MoO(acac)2(OH) adsorbed on Mo(111), acac: acetylacetonate; r2SCAN+rVV10//rev-vdW-DF2 (remark: the same calculation in rev-vdW-DF2 missed its lab check; close to its periodic image, so may depend on the cell's size); E_f (vs. Mo(s), CH₄(g), H₂O(g), H₂(g)): 2.83 eV
wurtzite ZnO (P63mc), Re on Zn's site, charge +3, spin 1, about C3v symmetry, nucleus: O with 4 Zn at 1.90 to 2.00 Å, 4.36 Å from the atom with the most spin, mean of 6 alike; DD-PBE0 on HSE06 geometries; isotropic hyperfine interaction with the oxygen-17 nucleus: -1.10 MHz; axial component of the ¹⁷O hyperfine tensor, (A∥ − A_iso)/2: -0.36 MHz; CQ(¹⁷O): -0.83 MHz; ∫(ρ↑ − ρ↓) dV over the atom's Voronoi cell: 0.003 electrons
clean Cu(100) surface, Si atom (bonded to 2 N and 2 C) of intact adsorbed SiMe2(NMe2)2, at a coverage of 0.99/nm²; RPBE ΔSCF on r2SCAN+rVV10 geometries (remark: not checked against measurements; the hole is probably overscreened in this small cell); core-level Si 2p3/2 binding-energy shift (relative to Si bonded to 2 N and 2 C in gaseous SiMe2(NMe2)2, after adding the adsorbate-free surface's work function): 0.47 eV
Ni_ad on free-standing puckered single-layer GeS; HSE (remark: the same atoms are lower as another defect; not checked against measurements); binding energy of the free neutral atom to the sheet (positive if bound): 2.29 eV
reaction Ru(cod)(CO)3* → Ru(CO)3* + cod* on Ru(0001) precovered with 7.5 CO per nm², 1.59 nm² cell, cod: 1,5-cyclooctadiene; RPBE//rev-vdW-DF2 (remark: only an estimate, as no saddle converged); transition-state level on the energy profile, with the gas-phase reactant as zero: 3.80 eV; ETS(covered) − ETS(clean), both relative to the gas phase: 2.92 eV
substitutional carbon defect (C_Si) near the SiO₂-on-SiC interface (4H polytype, (112̄0) plane), layer: amorphous SiO₂, distance from interface 2: 2.1 Å, bonded atoms: 4 O; HSE (remark: one site in one model); net spin moment, q = 0: 0.00 Bohr magnetons; minimum bond length at the C atom (C–O bond), charge state 0: 1.368 Å; intrinsic atomic orbital charge, C atom, q = 0: 0.80 e
GaAs (F4̄3m, #216), As vacancy at the As core of the sessile vacancy-type Frank partial, (111) stacking fault bounded by a 1/3⟨111⟩ partial running along ⟨110⟩, minimum-energy core found, linear defect density 1 per 16.0 Å; dielectric-dependent r2SCAN hybrid on r2SCAN geometries (remark: the same calculation in r2SCAN missed its lab check in Si; includes the potential of a charged line, which depends on the cell; may include the metastable core's own relaxation); binding energy to the dislocation in charge state +1 (positive = attractive): 3.01 eV
a-GaZnO (Ga:Zn = 1:2), Zn atom (bonded to 4 O; to 5 O without the defect; 2.04 Å from the defect) at an O vacancy with one H 3.9 Å away (charge -1; as H on metal; the missing O was bonded to 1 Ga and 3 Zn; the metals nearest to the vacant site are Zn at 1.5 Å, Zn at 1.6 Å, Zn at 1.8 Å, Zn at 2.0 Å and Zn at 3.3 Å); HSE06 on r2SCAN geometries (remark: such values missed their lab check; a learned potential made the glass; metals trap two of the electrons, and in HSE06 such forms are almost never as stable as charge +1); ⁶⁷Zn C_Q: 16.5 MHz
SiH₄(ads) → SiH₃(ads) + H(ads) on acetylacetonate-covered Ir(211) (1.6 ligands/nm²), 1.82 nm² cell, acac: acetylacetonate; RPBE//rev-vdW-DF2 (remark: the layer rearranges into a lower form than its reference; it may split as it lands; the layer has a lower arrangement that the search missed; counts from the reactant's rearranged layer; the search may have missed a lower arrangement of the layer; the saddle is mainly another motion than the bond's breaking; further bonds break past the saddle; the reactant is unbound in this method, so this means little); reaction barrier measured from the adsorbed reactant: 1.09 eV
a Ge dangling bond (backed by three Ge) with added OH near the interface of GeO2 on Ge(001), 1.5 Å into the Ge from interface 2; HISS (remark: one site in one model; the site was built around H, so may be tight; a lower structure may be missing; not checked against measurements); passivation reaction energy (negative if exothermic) exchanging atoms with O₂ molecules and H₂ molecules at a Fermi level at mid-gap of Ge: -3.30 eV; reaction energy ΔE of defect + H₂O → passivated defect + 1/2 H₂ (Fermi level at Ge midgap, negative when exothermic): -0.54 eV
a rearranged form of amorphous Al2O3 with OH, after adsorbing 0.9 HCl per nm², 1.11 nm² cell; r2SCAN+rVV10 (remark: a rebuilt layer, which a real surface needn't reach; from a provisional projection; one patch of a glass that a learned potential made); mean H-O bond order (ICOBI) for added H bonded to 1 O: 0.69
amorphous In-Zn oxide (In:Zn = 1:5), O atom (bonded to 4 Zn; 3.41 Å from the defect) at an O vacancy holding one H (charge +1; as H on metal; the missing O was bonded to 2 In and 2 Zn; nearest metals Zn at 2.0 Å, Zn at 2.0 Å, In at 2.2 Å, In at 2.9 Å and Zn at 3.2 Å); r²SCAN (remark: such values missed their lab check; a learned potential made the glass); C_Q(¹⁷O): -2.78 MHz; ηQ: 0.22